Simulation summary

When the band of the O-H stretch of OH bonded to Si (one mode per cell) at the reacting site before the step O-H* + SiMe3(NMe2) → O-SiMe3* + HNMe2 on Si(100)-(2×1), with one OH and one H on each dimer, and every OH on the same side of the row (1.2 nm² cell) is calculated with r2SCAN+rVV10, the harmonic wavenumber is 3785 cm-1, the anharmonic wavenumber (Morse estimate) is 3596 cm-1 and the harmonic wavenumber with D in place of H is 2756 cm-1.
We ran PBEsol on the band of the torsion of CH3 bonded to N (mixed with the rock of CH3 bonded to N; the higher in wavenumber of 2 such; 2 modes per cell) at the reacting site after the step N-H* + HfCp(NMe2)3 → N-Hf(C5H5)(NMe2)2* + HNMe2 on β-Si3N4(0001) with 6.0 NH2 and 6.0 NH per nm² (1.5 nm² cell) (remark: such values missed their lab check in r2SCAN+rVV10; the product may have lower forms; less sure, as it couples to atoms that were held) and found that its harmonic wavenumber (intensity-weighted mean) is 335 cm-1.